At the r2SCAN+rVV10 level, amorphous C₇₉H₂₁ (at.%, ρ = 2.713 g/cm³) (remark: a learned potential made the glass; the glass is under strong stress; this method failed its lab check; its conductivities tend to be low) shows an AF thermal conductivity at 100 K of 0.406 W/m·K, an AF thermal conductivity at 150 K of 0.775 W/m·K, an AF thermal conductivity at 200 K of 1.16 W/m·K, an AF thermal conductivity at 250 K of 1.52 W/m·K, an AF thermal conductivity at 400 K of 2.32 W/m·K and an AF thermal conductivity at 500 K of 2.65 W/m·K.

At the r2SCAN+rVV10 level, amorphous Ga65Zn35 oxide (remark: a learned potential made the glass; this method failed its lab check; its conductivities tend to be low) shows an AF thermal conductivity at 600 K of 0.935 W/m·K.